Mo-for-Al substitution at the (112)[1$\bar{1}$0] symmetric tilt grain boundary in the θ phase CuAl$_2$, preferred segregation site, areal solute density 1/0.83 nm⁻²
functional: r2SCAN
nearest Al neighbor distance of the Mo solute: 2.66 Å
nearest Cu neighbor distance of the Mo solute: 2.77 Å
Hirshfeld magnetic moment of the Mo solute: 0.00 μB
molybdenum solute atomic volume from Voronoi analysis: 15.5 Å³